DFT results

We ran DFT-HSE06 on Si-site Ir (Ir_Si) in beta-trisilicon tetranitride (charge 0, spin 1/2, about Cs symmetry, nucleus: Si with 4 N at 1.69 to 1.74 Å, 3.13 Å from the atom with the most spin, mean of 2 alike) (remark: the isotropic part lacks core polarization) and found that its ²⁹Si HFC A_xx (principal value of smallest magnitude) is -24.3 MHz, its middle principal silicon-29 HFC value by magnitude is -24.7 MHz and its largest-magnitude principal value of the ²⁹Si hyperfine tensor is -30.2 MHz.
We ran DFT-HSE06 on a pair made of the Cu interstitial and Si-site Zr (Cuᵢ–Zr_Si) in quartz (silicon(IV) oxide) in P3₂21, No. 154 (charge 0, spin 1/2, about C1 symmetry, nucleus: Si with 4 O at 1.59 to 1.62 Å, 4.74 Å from the atom with the most spin) (remark: this charge is never the stable one; the isotropic part lacks core polarization) and found that its ²⁹Si HFC A_xx (principal value of smallest magnitude) is -7.10 MHz, its middle principal silicon-29 HFC value by magnitude is -7.19 MHz and its largest-magnitude principal value of the ²⁹Si hyperfine tensor is -8.34 MHz.
We ran DFT-HSE06 on Co on Si's site in Si2N2O in Cmc21 (charge +1, spin 3, about C1 symmetry, nucleus: Si with 1 O at 1.61 Å and 3 N at 1.71 to 1.76 Å, 3.22 Å from the atom with the most spin, mean of 2 alike) (remark: the isotropic part lacks core polarization) and found that its ²⁹Si HFC A_xx (principal value of smallest magnitude) is 3.12 MHz, its middle principal silicon-29 HFC value by magnitude is 3.99 MHz and its largest-magnitude principal value of the ²⁹Si hyperfine tensor is 4.34 MHz.
When a pair made of C-site O and Si-site Al (O_C–Al_Si) in 4H-carborundum (4H polytype, charge 0, spin 1/2, on the hexagonal site of C and the quasi-cubic site of Si, about C1 symmetry, nucleus: Si with 4 C at 1.87 to 1.89 Å, 2.9 Å from the atom with the most spin, the highest in isotropic coupling's size of 3 such) is calculated with DFT-HSE06 (remark: the isotropic part lacks core polarization), the ²⁹Si HFC A_xx (principal value of smallest magnitude) is -37.7 MHz, the middle principal silicon-29 HFC value by magnitude is -38.8 MHz and the largest-magnitude principal value of the ²⁹Si hyperfine tensor is -44.9 MHz.